Calculated properties

We ran DFT-HSE06 on the (21-30) surface of SrNiO3 (P63mc) (ending in O over O, Sr and O, from the bulk band edges) and found that its EA is 3.84 eV.

We ran r²SCAN+rVV10 on the (111) surface plane of C18H32MnN2O8P2 (P-1) (terminated by half a layer of H, with H beneath, from the bulk band edges) and found that its EA is 3.09 eV.

We ran r²SCAN+rVV10 on the (110) surface of U(P2S6)2 (I41/a) (ending in half a plane of S over half a plane of S, S, P, P, S, S, S, U, S, S, S, P, P, S and 2 S, from the bulk band edges) and found that its EA is 5.27 eV.

We ran DFT-HSE06 on the (0001) surface of Tl2SnAs2S6 (P-3) (ending in Tl over 3 S, from the bulk band edges) and found that its EA is 3.77 eV.

We ran DFT-HSE06 on the (010) surface plane of LiZnPO4·H2O (Pna21) (LiO2H-terminated, with Zn beneath, from the bulk band edges) and found that its EA is 2.14 eV.

When the (110) surface plane of C8H10BaN2O7 (C2/c) (H-terminated, with BaHO beneath, from the bulk band edges) is calculated with r²SCAN+rVV10, the EA is 1.40 eV.

When the (001) surface plane of Ca2ScSbO6 (P21/c) (Ca2O2-terminated, with 2 O beneath, from the bulk band edges) is calculated with DFT-HSE06, the EA is 0.03 eV.

We ran r²SCAN+rVV10 on the (10-1) surface of Ba2SrSnSe4 (P2/m) (ending in BaSnSe2 over Se, from the bulk band edges) and found that its EA is 2.73 eV.

When the (001) surface plane of Ba2La(CO3)3F (P21/m) (BaF-terminated, with 2 O beneath, from the bulk band edges) is calculated with DFT-HSE06, the EA is -0.94 eV.

When the (10-10) surface of MgSiTeO6 (P-31c) (ending in SiO2 (out of SiTeO2) over 2 O, Te (out of SiTeO2) and 2 O, from the bulk band edges) is calculated with DFT-r2SCAN, the EA is 2.53 eV.

We ran DFT-r2SCAN on the (103) surface plane of Sr2Ca2P2O (I4/mmm) (terminated by half a layer of Sr2Ca, with P beneath, from the bulk band edges) and found that its EA is 0.48 eV.

When the (0001) surface plane of ZnRhF6 (R-3) (terminated by 3 F, with Rh beneath, from the bulk band edges) is calculated with DFT-r2SCAN, the EA is 8.76 eV.

We ran DFT-HSE06 on the (001) surface plane of CsCuS4 (P212121) (Cs-terminated, with S beneath, from the bulk band edges) and found that its EA is 1.55 eV.

When the (11-1) surface of Be2Sn2As3P (C2) (ending in As over BeSn, from the bulk band edges) is calculated with DFT-r2SCAN, the EA is 4.06 eV.

When the (010) surface plane of orthorhombic magnesium tin nitride (MgSnN2-terminated, with MgSnN2, pattern: 2 of 2 that end so beneath, from the bulk band edges) is calculated with DFT-HSE06, the EA is 3.73 eV.

When the (011) surface plane of lithium sodium carbonate (NaLiCO3) (P1) (Li-terminated, with Li and O beneath, from the bulk band edges) is calculated with DFT-HSE06, the EA is -0.37 eV.

We ran DFT-HSE06 on the (100) surface plane of La(SO4)Cl (P21/c) (O-terminated, with SO beneath, from the bulk band edges) and found that its EA is 2.91 eV.

We ran r²SCAN+rVV10 on the (103) surface plane of Ag3InAl2Se6 (I-4) (terminated by 3 Ag, with Se beneath, from the bulk band edges) and found that its EA is 4.51 eV.

We ran DFT-r2SCAN on the (10-14) surface plane of GaAlF6 (R-3) (terminated by 2 F, with GaAlF2 beneath, from the bulk band edges) and found that its EA is 5.28 eV.

When the (100) surface plane of KPrF4 (Pnma) (terminated by half a layer of F, with 2 F and F beneath, from the bulk band edges) is calculated with DFT-HSE06 (remark: 4f levels left out), the EA is 0.06 eV.

When the (112) surface plane of Sr3TiO5 (I4/mcm) (terminated by half a layer of Sr4O2, with 2 O beneath, from the bulk band edges) is calculated with DFT-HSE06, the EA is -1.01 eV.

When the (010) surface of SrPt2S4 (P21/m) (ending in half a plane of PtS2 over SrPtS2, PtS2 and SrPtS2, from the bulk band edges) is calculated with DFT-r2SCAN, the EA is 4.56 eV.

When the (11-23) surface of LaFe3(BO3)4 (R32) (ending in 2 O (out of 3 O) over B, half a plane of Fe, O, half a plane of O, Fe, half a plane of B, O (out of LaO), half a plane of O and 3 O, from the bulk band edges) is calculated with r²SCAN+U, the EA is 4.35 eV.

When the (10-10) surface plane of paraelectric hexagonal yttrium manganite (P63/mmc) (MnO2-terminated, with Y2O2 beneath, from the bulk band edges) is calculated with DFT-HSE06, the EA is 3.41 eV.

We ran r²SCAN+rVV10 on the (001) surface plane of TlSn2Br5 (I4/mcm) (terminated by half a layer of Tl, with 2 Br beneath, from the bulk band edges) and found that its EA is 3.41 eV.

When the (100) surface plane of Ba2Ti6O13 (C2/m) (O-terminated, with Ba beneath, from the bulk band edges) is calculated with r²SCAN+U, the EA is 3.11 eV.

We ran DFT-HSE06 on the (1-10) surface plane of C21H13CdNO4 (P-1) (terminated by O (out of O2H), with 2 H, CH, OH (out of O2H) and H beneath, from the bulk band edges) and found that its EA is 3.28 eV.

We ran r²SCAN+rVV10 on the (001) surface plane of C4H6O7Sr (P21) (terminated by H (out of HO), with half a layer of O, H, Sr, half a layer of O, O (out of HO) and O beneath, from the bulk band edges) and found that its EA is 0.60 eV.

When the (10-14) surface plane of BeB12C2 (R-3m) (Be-terminated, with 3 B beneath, from the bulk band edges) is calculated with DFT-HSE06, the EA is 4.81 eV.

We ran r²SCAN+rVV10 on the (11-1) surface plane of thallium(I) trithiocarbonate (Tl2CS3) (C2/c) (S-terminated, with TlS beneath, from the bulk band edges) and found that its EA is 3.77 eV.

We ran DFT-r2SCAN on the (10-11) surface plane of ZnPdF6 (R-3) (terminated by half a layer of Zn, with F beneath, from the bulk band edges) and found that its EA is 7.72 eV.

When the (102) surface plane of Al4C2SeS (I-4) (Al-terminated, with Al2C2SeS beneath, from the bulk band edges) is calculated with DFT-r2SCAN, the EA is 4.00 eV.